First-principles data

bare r-SnO2(110) (rutile phase), surface Sn atom (bonded to 5 O, and to F of the adsorbate; 1.4 Å below the adsorbate-free surface's top heavy atom) beside reacted MoF6 (split into F5Mo (on O and Sn) and F (on Sn)), θ = 0.78 nm⁻²
functional: r2SCAN+rVV10
remark: other products may be lower
length of the shortest tin–oxygen bond: 2.07 Å
longest Sn-O bond distance: 2.10 Å
surface–adsorbate Sn–F bond length: 1.93 Å